Calculated properties

Formula	Symmetry	Case	Theory	Remark	Result
In4ZrTe4	P-1	-	r²SCAN	-	lowest q = 0 optical phonon frequency ν_opt (minus sign if imaginary) 25.22 cm-1
FeCo3Ni4	Immm	-	vdW-DF-C09	-	net magnetic moment μ 1.3 μ_B/atom
NbAu	Pnma	-	PBEsol	-	θ_D from the mean sound velocity 272.3 K
Y3TiN	Pm-3m	-	PET-OMat-S (machine-learned potential)	-	formation energy -0.5 eV/atom
BaRhWO6	P312	-	optPBE-vdW	-	volume 16 Å³/atom
MnFe3PdPt5	Pmm2	on the lattice of MnFe3PdNi5	PBEsol	doubtful	longitudinal sound velocity v_l (polycrystalline) 6.584 km/s; transverse wave speed c_T in a polycrystalline solid 3.358 km/s; θ_D from the mean sound velocity 499.9 K
Ta3Co5	Cmmm	at 16 GPa	SG4	-	volume 12 Å³/atom
Ag12Sn2BiPb	I4/mmm	-	BEEF-vdW	-	density of states N(E) averaged over approximately E_F ± 0.4 eV 0.297 states/eV per atom